Calculated properties

monoclinic Pd2Au6Al [C2/m, no. 12], (110) surface plane, 5.8 Å film; DFT-HSE06 (remark: doubtful); electron work function: 4.70 eV
trigonal Y3Ag2Al [P-3m1, no. 164], (10-10) surface plane, 8.7 Å film; DFT-r2SCAN; ⟨dNN⟩: 2.979 Å; distance between the top and bottom atomic planes of the slab: 7.149 Å; shortest interatomic distance: 2.870 Å
monoclinic LaAlTa2O8 [P2, no. 3]; DFT-r2SCAN; cell volume per atom: 12.1 A^3/atom
triclinic Au4InSi [P-1, no. 2]; DFT (LDA) (remark: doubtful: it includes the strain energy of another functional's geometry); formation enthalpy: -0.01 eV atom⁻¹
monoclinic In2Ga2AlN5 [Cm, no. 8]; GFN1-xTB (tight binding); modulus of rigidity (Hill average): 41.88 GPa; modulus of elasticity (Hill average): 108.7 GPa; polycrystalline Poisson's ratio ν (Hill average): 0.297; hardness (Vickers, empirical estimate): 6.324 GPa
trigonal Hf3Ta2S5Se5 [P3m1, no. 156], iodine atom occupying a sulfur lattice site (I_{S}) (site 1 of 5), 1 in 15; rVV10; DOS near EF (about ±0.4 eV): 0.342 states/eV per atom
BaSe2S [P-421m], Rb substituting for Ba, 1 in 8; mBJ; computed width of the largest electronic gap close to EF: 1.743 eV; computed HOMO-LUMO gap: 0.000 eV
LaRhPdSbAs [P4/nmm], neutral C interstitial, 30-atom cell, from the pure elements; r²SCAN+SOC (remark: doubtful: it includes the strain energy of another functional's geometry); ΔEf: 3.03 eV
tetragonal AgTlI2 [I4/mcm, no. 140]; r²SCAN+SOC; computed energy gap: 1.56 eV
Zr2TiS3Se3, Sn substituting for Zr (next to 3 S and 3 Se) in a sheet, 1 in 6; TM; electron affinity (EA): 5.67 eV
tetragonal TiRhPtZn [I-4m2, no. 119], (100) surface plane, 10.0 Å film; HISS; computed energy gap: 0.00 eV
tI32-BaGe3, neutral nitrogen in an interstitial position (N_{i}), 32-atom cell; DFT-r2SCAN (remark: doubtful); DOS near EF (about ±0.4 eV): 0.326 states/eV per atom